compound & system & functional & remark & result \\
\hline
reactant complex of the gas-phase protolysis Cu(acac)2 + HCl → Cu(acac)Cl + Hacac & doublet; Hacac: acetylacetone (enol), acac: acetylacetonate & r2SCAN-D4//ωB97X-D3(BJ) & not checked against measurements & enthalpy relative to the separated reactants at 298 K -34.6 kJ mol⁻¹ \\
clean C54 TiSi2(001) surface & Cl atom (bonded to Mo, and to Ti of the surface; one of 2 alike) of intact adsorbed MoO2Cl2, coverage 0.64 per nm² & RPBE ΔSCF on r2SCAN+rVV10 geometries & its lab check passed, but had no case like this; the thin slab distorts; the surface is metastable, as it has a lower form; partly dissociated, with a bond stretched by over 18%; at best metastable, as a reacted form is lower & Cl 2p3/2 binding energy (referenced to the Fermi level, calibrated to one measured line) 198.62 eV \\
bare TiN(100) surface & Hf atom (in C6H18HfN3; bonded to 3 N, and to N of the surface) of the adsorbed product of the step Hf(NMe2)4 → Hf(NMe2)3* + NMe2*, coverage 0.86 per nm² & r2SCAN ΔSCF on r2SCAN+rVV10 geometries & its lab check passed, but had no case like this; the program warned about the relaxation's electronic state; its calibration, in a metal, may not carry over; the product may have lower forms; less sure for a transition metal in a compound & Hf 4f7/2 binding energy (referenced to the Fermi level, calibrated to one measured line) 15.53 eV \\
CH4 adsorbed on silicon (100)-(2×1) terminated with one Cl per dimer atom & coverage 0.85 per nm², intact & RPA@PBEsol//r2SCAN+rVV10 & not checked against measurements & adsorption energy (negative if bound) -0.09 eV \\